Compound	Space group	Functional	Remark	Formation energy referenced to the R3m phases of BePbAs$_{2}$ and BePbP$_{2}$ [meV/atom]
Be2Pb2AsP3	R3m	r²SCAN	doubtful: the cell and its end members may not have kept one structure	12.93